HSEsol predicts that a neutral Sr vacancy (VSr) in AgPtSr4 (P4/mmm, tetragonal) (24 atoms per supercell) has a density of states within about 0.4 eV of the Fermi energy of 0.425 states/eV per atom. PBEsol+DMFT predicts that Fe substituting for Au in delta-AuSn (P63/mmc) (1 in 16) has a largest persistent d-electron local moment in the paramagnet of 2.046 Bohr magnetons and a largest equal-time local magnetic moment of any d shell of 2.363 Bohr magnetons. r²SCAN+SOC predicts that the Mo3Nb2(110) surface (P4/mmm, tetragonal) (9.0 Å slab) has a WF of 4.43 eV. HSE06 gives a neutral Zn vacancy (VZn) (11-fold site) in Zn6Cu5 (Immm, orthorhombic) (in the copper-rich limit, using a cell of 33 atoms) (remark: doubtful: it includes the strain energy of another functional's geometry) a formation energy E_f of 0.81 eV.